Calculated properties

| formula | system | theory | result |
|---|---|---|---|
| [Ce(H3SiO4)(H2O)7]²⁺ dissolved in water | dodecahedral, doublet, ligand bound by 1 O, protonated at O ×3; ligand, in any protonation state: silicate | B3LYP-D4/C-PCM with 12 explicit outer waters | d_av(Ce–O_ligand) 2.376 Å; average Ce–O_w bond distance 2.614 Å; no. of H-bonds donated to outer H₂O 13; count of accepted hydrogen bonds from outer-sphere water 7 |
| aqueous-phase [Ce(HO2)2(H2O)5]+ | square antiprismatic, doublet, ligand bound by 2 O and 1 OH, protonated at O and coordinated O; ligand, in any protonation state: peroxide | B3LYP-D4/C-PCM with 12 explicit outer waters | d_av(Ce–O_ligand) 2.382 Å; mean bond length from Ce to the ligand's OH 2.650 Å; average Ce–O_w bond distance 2.621 Å; no. of H-bonds donated to outer H₂O 11; count of accepted hydrogen bonds from outer-sphere water 8 |